Computed values

[HISS] N_O near the a-HfO2/a-InGaZn4O7 interface, z = 4.0 Å into a-InGaZn4O7 (z = 0 at interface 2), bonding neighbors: 1 Ga, 2 Zn (remark: one site in one model; includes a wider rearrangement of the stack; not converged with the cell's size; the same calculation in HSE06 missed its lab check): U_eff = E(q+1) + E(q−1) − 2E(q) at q = +3 = -1.42 eV
[HISS] C on Si's site near the interface of nitrided SiO2 on the polar faces of 4H-SiC, 0.7 Å into the 4H-SiC from interface 1, the Si face, (0001), of 4H-SiC against nitrided SiO2, at a site bonded to 3 C + 1 N (remark: one site in one model; the same calculation in HSE06 missed its lab check): U_eff = E(q+1) + E(q−1) − 2E(q) at q = +1 = 1.24 eV, U_eff = E(q+1) + E(q−1) − 2E(q) at q = 0 = 2.72 eV, U_eff = E(q+1) + E(q−1) − 2E(q) at q = -1 = 0.11 eV